Simulation summary

We ran DD-r²SCAN on an oxygen divacancy (Va(O)–Va(O)) in HfZrO₄ (Pc) (an ordered alloy, in its lowest form at each charge) (remark: the supercell may bias an open shell's anisotropy; not checked against measurements) and found that its lowest principal elastic dipole moment at charge +1 and E_F = E_v (positive sign: defect expands the lattice) is -8.0 eV, its elastic dipole tensor, middle principal component, q = +1, E_F at VBM, positive if the defect expands the lattice is -5.4 eV and its largest principal value of the elastic dipole tensor in charge state +1 with the Fermi level at the VBM (positive for lattice expansion) is 0.3 eV.
We ran r²SCAN on Na at an interstitial site in AlN (in the lowest form on its migration path) (remark: depends on the cell's size; not checked against measurements) and found that its lowest principal elastic dipole moment at charge +1 and E_F = E_v (positive sign: defect expands the lattice) is 11.6 eV, its elastic dipole tensor, middle principal component, q = +1, E_F at VBM, positive if the defect expands the lattice is 11.6 eV and its largest principal value of the elastic dipole tensor in charge state +1 with the Fermi level at the VBM (positive for lattice expansion) is 15.9 eV.
We ran r²SCAN on N on O's site in Si2N2O (Cmc21) (in its lowest form at each charge) (remark: not checked against measurements) and found that its lowest principal elastic dipole moment at charge -1 and E_F = E_v (positive sign: defect expands the lattice) is 1.2 eV, its elastic dipole tensor, middle principal component, q = -1, E_F at VBM, positive if the defect expands the lattice is 3.0 eV and its largest principal value of the elastic dipole tensor in charge state -1 with the Fermi level at the VBM (positive for lattice expansion) is 10.0 eV.
We ran HSEsol on Ru substituting for Zn in ZnO (in its lowest form at each charge) (remark: not checked against measurements) and found that its lowest principal elastic dipole moment at charge +2 and E_F = E_v (positive sign: defect expands the lattice) is 6.1 eV, its elastic dipole tensor, middle principal component, q = +2, E_F at VBM, positive if the defect expands the lattice is 11.5 eV and its largest principal value of the elastic dipole tensor in charge state +2 with the Fermi level at the VBM (positive for lattice expansion) is 11.5 eV.
When the H–O complex (Hᵢ–O(N)) in GaN (in its lowest form at each charge) is calculated with HSE (remark: not checked against measurements), the lowest eigenvalue of the elastic dipole tensor in charge state 0 (positive for lattice expansion) is 2.6 eV, the P_2 (q = 0), elastic dipole tensor eigenvalue with P_1 ≤ P_2 ≤ P_3 (positive for expansion) is 5.0 eV and the P_1 in the 0 charge state (elastic dipole principal values ordered P_1 ≥ P_2 ≥ P_3, positive for dilatation of the crystal) is 6.5 eV.
When Ca on Ga's site in beta-Ga2O3 (C2/m) (in its lowest form at each charge) is calculated with DD-r²SCAN (remark: the supercell may bias an open shell's anisotropy; not checked against measurements), the lowest eigenvalue of the elastic dipole tensor in charge state 0 (positive for lattice expansion) is 13.2 eV, the P_2 (q = 0), elastic dipole tensor eigenvalue with P_1 ≤ P_2 ≤ P_3 (positive for expansion) is 16.9 eV and the P_1 in the 0 charge state (elastic dipole principal values ordered P_1 ≥ P_2 ≥ P_3, positive for dilatation of the crystal) is 19.3 eV.
When Zn substituting for Si in beta-Si₃N₄ (in its lowest form at each charge) is calculated with HSE (remark: the supercell may bias an open shell's anisotropy; not checked against measurements), the lowest eigenvalue of the elastic dipole tensor in charge state 0 (positive for lattice expansion) is 10.2 eV, the P_2 (q = 0), elastic dipole tensor eigenvalue with P_1 ≤ P_2 ≤ P_3 (positive for expansion) is 13.9 eV and the P_1 in the 0 charge state (elastic dipole principal values ordered P_1 ≥ P_2 ≥ P_3, positive for dilatation of the crystal) is 20.1 eV.
When Al substituting for La in hexagonal La₂O₃ (in its lowest form at each charge) is calculated with DD-r²SCAN (remark: the supercell may bias an open shell's anisotropy; unreliable, as a carrier is only weakly bound; not checked against measurements), the lowest principal elastic dipole moment at charge -1 and E_F = E_v (positive sign: defect expands the lattice) is -8.0 eV, the elastic dipole tensor, middle principal component, q = -1, E_F at VBM, positive if the defect expands the lattice is -6.9 eV and the largest principal value of the elastic dipole tensor in charge state -1 with the Fermi level at the VBM (positive for lattice expansion) is 1.4 eV.
When the vacancy–W complex (Va(O)–W(Hf)) in m-HfO₂ (in its lowest form at each charge) is calculated with HSE (remark: the supercell may bias an open shell's anisotropy; not checked against measurements), the lowest principal elastic dipole moment at charge +1 and E_F = E_v (positive sign: defect expands the lattice) is -9.3 eV, the elastic dipole tensor, middle principal component, q = +1, E_F at VBM, positive if the defect expands the lattice is -8.4 eV and the largest principal value of the elastic dipole tensor in charge state +1 with the Fermi level at the VBM (positive for lattice expansion) is -2.8 eV.
When Cu substituting for Hf in HfSiO₄ (I4₁/amd) (in its lowest form at each charge) is calculated with r²SCAN (remark: the supercell may bias an open shell's anisotropy; not checked against measurements), the lowest principal elastic dipole moment at charge -1 and E_F = E_v (positive sign: defect expands the lattice) is -5.2 eV, the elastic dipole tensor, middle principal component, q = -1, E_F at VBM, positive if the defect expands the lattice is -4.2 eV and the largest principal value of the elastic dipole tensor in charge state -1 with the Fermi level at the VBM (positive for lattice expansion) is 5.3 eV.
We ran r²SCAN on C on Si's site next to interstitial N in diamond cubic Si (Fd-3m) (in its lowest form at each charge) and found that its lowest principal elastic dipole moment at charge -1 and E_F = E_v (positive sign: defect expands the lattice) is -15.2 eV, its elastic dipole tensor, middle principal component, q = -1, E_F at VBM, positive if the defect expands the lattice is -14.6 eV and its largest principal value of the elastic dipole tensor in charge state -1 with the Fermi level at the VBM (positive for lattice expansion) is 2.9 eV.
When vanadium (V, which isn't a vacancy) on Mo's site next to a vacancy of Mo in Mo (Im-3m) (in the lowest form on its migration path) is calculated with r²SCAN (remark: a rival form or path lies close; the same calculation in PBEsol missed its lab check), the lowest eigenvalue of the elastic dipole tensor (positive for lattice expansion) is -13.6 eV, the intermediate principal elastic dipole component (sign convention: positive = expansive) is -13.5 eV and the highest principal component of the elastic dipole tensor, P_max (positive for expansion of the host) is -13.2 eV.
We ran HSE on Ti at an interstitial site in 4H-SiC (in its lowest form at each charge) (remark: the spin is unsure; not checked against measurements) and found that its lowest eigenvalue of the elastic dipole tensor in charge state 0 (positive for lattice expansion) is 5.8 eV, its P_2 (q = 0), elastic dipole tensor eigenvalue with P_1 ≤ P_2 ≤ P_3 (positive for expansion) is 19.7 eV and its P_1 in the 0 charge state (elastic dipole principal values ordered P_1 ≥ P_2 ≥ P_3, positive for dilatation of the crystal) is 28.6 eV.
We ran DD-r²SCAN on Ba on Zr's site in monoclinic ZrO2 (P21/c) (in its lowest form at each charge) (remark: not checked against measurements) and found that its lowest principal elastic dipole moment at charge -2 and E_F = E_v (positive sign: defect expands the lattice) is 13.5 eV, its elastic dipole tensor, middle principal component, q = -2, E_F at VBM, positive if the defect expands the lattice is 26.6 eV and its largest principal value of the elastic dipole tensor in charge state -2 with the Fermi level at the VBM (positive for lattice expansion) is 36.3 eV.
We ran DD-r²SCAN on the vacancy–C complex (Va(O)–C(O)) in α-Al₂O₃ (in its lowest form at each charge) (remark: not checked against measurements) and found that its lowest principal elastic dipole moment at charge +2 and E_F = E_v (positive sign: defect expands the lattice) is -0.6 eV, its elastic dipole tensor, middle principal component, q = +2, E_F at VBM, positive if the defect expands the lattice is 6.0 eV and its largest principal value of the elastic dipole tensor in charge state +2 with the Fermi level at the VBM (positive for lattice expansion) is 16.6 eV.
We ran RPBE on P at a substitutional site in α-Co (remark: this method missed its lab check) and found that its lowest eigenvalue of the elastic dipole tensor (positive for lattice expansion) is -1.7 eV, its intermediate principal elastic dipole component (sign convention: positive = expansive) is -1.1 eV and its highest principal component of the elastic dipole tensor, P_max (positive for expansion of the host) is -1.1 eV.
When B at an interstitial site in GaAs (in the lowest form on its migration path) is calculated with r²SCAN (remark: a rival form or path lies close; this method missed its lab check), the lowest principal elastic dipole moment at charge -1 and E_F = E_v (positive sign: defect expands the lattice) is -1.2 eV, the elastic dipole tensor, middle principal component, q = -1, E_F at VBM, positive if the defect expands the lattice is 3.6 eV and the largest principal value of the elastic dipole tensor in charge state -1 with the Fermi level at the VBM (positive for lattice expansion) is 15.7 eV.
We ran HSE on interstitial F in rutile GeO2 (P42/mnm) (in the lowest form on its migration path) (remark: a rival form or path lies close; not checked against measurements) and found that its lowest principal elastic dipole moment at charge -1 and E_F = E_v (positive sign: defect expands the lattice) is 6.6 eV, its elastic dipole tensor, middle principal component, q = -1, E_F at VBM, positive if the defect expands the lattice is 9.8 eV and its largest principal value of the elastic dipole tensor in charge state -1 with the Fermi level at the VBM (positive for lattice expansion) is 16.1 eV.
When Zn on Cu's site in Cu2O (Pn-3m) (in its lowest form at each charge) is calculated with HSE (remark: not checked against measurements), the lowest principal elastic dipole moment at charge -1 and E_F = E_v (positive sign: defect expands the lattice) is 2.6 eV, the elastic dipole tensor, middle principal component, q = -1, E_F at VBM, positive if the defect expands the lattice is 3.2 eV and the largest principal value of the elastic dipole tensor in charge state -1 with the Fermi level at the VBM (positive for lattice expansion) is 4.4 eV.
When Ru on In's site in bixbyite In2O3 (Ia-3) (in its lowest form at each charge) is calculated with HSE (remark: the supercell may bias an open shell's anisotropy; not checked against measurements), the lowest principal elastic dipole moment at charge +2 and E_F = E_v (positive sign: defect expands the lattice) is -6.3 eV, the elastic dipole tensor, middle principal component, q = +2, E_F at VBM, positive if the defect expands the lattice is -6.3 eV and the largest principal value of the elastic dipole tensor in charge state +2 with the Fermi level at the VBM (positive for lattice expansion) is -1.5 eV.
When Mg at a substitutional site in hexagonal close-packed Ti is calculated with GGA-PBEsol (remark: this method missed its lab check), the lowest eigenvalue of the elastic dipole tensor (positive for lattice expansion) is 1.8 eV, the intermediate principal elastic dipole component (sign convention: positive = expansive) is 1.8 eV and the highest principal component of the elastic dipole tensor, P_max (positive for expansion of the host) is 2.7 eV.
We ran RPBE on F substituting for N in WC-type TaN (remark: not checked against measurements) and found that its lowest eigenvalue of the elastic dipole tensor (positive for lattice expansion) is 5.5 eV, its intermediate principal elastic dipole component (sign convention: positive = expansive) is 5.5 eV and its highest principal component of the elastic dipole tensor, P_max (positive for expansion of the host) is 14.9 eV.
When the vacancy–N complex (Va(Y)–N(O)) in C-type Y₂O₃ (in its lowest form at each charge) is calculated with r²SCAN (remark: the supercell may bias an open shell's anisotropy; not checked against measurements), the lowest principal elastic dipole moment at charge +1 and E_F = E_v (positive sign: defect expands the lattice) is -5.8 eV, the elastic dipole tensor, middle principal component, q = +1, E_F at VBM, positive if the defect expands the lattice is 2.2 eV and the largest principal value of the elastic dipole tensor in charge state +1 with the Fermi level at the VBM (positive for lattice expansion) is 2.9 eV.
When Ti at a substitutional site in Ge (in its lowest form at each charge) is calculated with HSE, the lowest principal elastic dipole moment at charge -1 and E_F = E_v (positive sign: defect expands the lattice) is 3.7 eV, the elastic dipole tensor, middle principal component, q = -1, E_F at VBM, positive if the defect expands the lattice is 3.7 eV and the largest principal value of the elastic dipole tensor in charge state -1 with the Fermi level at the VBM (positive for lattice expansion) is 5.9 eV.
When Ga at an interstitial site in MgO (in the lowest form on its migration path) is calculated with GGA-PBEsol (remark: a rival form or path lies close; not checked against measurements), the lowest principal elastic dipole moment at charge +1 and E_F = E_v (positive sign: defect expands the lattice) is 25.5 eV, the elastic dipole tensor, middle principal component, q = +1, E_F at VBM, positive if the defect expands the lattice is 25.5 eV and the largest principal value of the elastic dipole tensor in charge state +1 with the Fermi level at the VBM (positive for lattice expansion) is 37.2 eV.
When interstitial S in alpha-quartz SiO2 (P3221) (in the lowest form on its migration path) is calculated with HSE (remark: a rival form or path lies close; not checked against measurements), the lowest eigenvalue of the elastic dipole tensor in charge state 0 (positive for lattice expansion) is 1.7 eV, the P_2 (q = 0), elastic dipole tensor eigenvalue with P_1 ≤ P_2 ≤ P_3 (positive for expansion) is 4.1 eV and the P_1 in the 0 charge state (elastic dipole principal values ordered P_1 ≥ P_2 ≥ P_3, positive for dilatation of the crystal) is 19.2 eV.
We ran GGA-PBEsol on a Cu-vacancy complex (Va(Ir)–Cu(Ir)) in Ir (in the lowest form on its migration path) (remark: a rival form or path lies close; this method missed its lab check) and found that its lowest eigenvalue of the elastic dipole tensor (positive for lattice expansion) is -17.2 eV, its intermediate principal elastic dipole component (sign convention: positive = expansive) is -16.2 eV and its highest principal component of the elastic dipole tensor, P_max (positive for expansion of the host) is -15.8 eV.
We ran HSE on Cd at a substitutional site in diamond (C) (in its lowest form at each charge) and found that its lowest eigenvalue of the elastic dipole tensor in charge state 0 (positive for lattice expansion) is 39.4 eV, its P_2 (q = 0), elastic dipole tensor eigenvalue with P_1 ≤ P_2 ≤ P_3 (positive for expansion) is 39.4 eV and its P_1 in the 0 charge state (elastic dipole principal values ordered P_1 ≥ P_2 ≥ P_3, positive for dilatation of the crystal) is 52.6 eV.
When Rh on Ga's site in InGaZnO4 (P2/m) (with its cations ordered, in its lowest form at each charge) is calculated with r²SCAN (remark: the supercell may bias an open shell's anisotropy; not checked against measurements), the lowest eigenvalue of the elastic dipole tensor in charge state 0 (positive for lattice expansion) is 3.9 eV, the P_2 (q = 0), elastic dipole tensor eigenvalue with P_1 ≤ P_2 ≤ P_3 (positive for expansion) is 6.1 eV and the P_1 in the 0 charge state (elastic dipole principal values ordered P_1 ≥ P_2 ≥ P_3, positive for dilatation of the crystal) is 7.0 eV.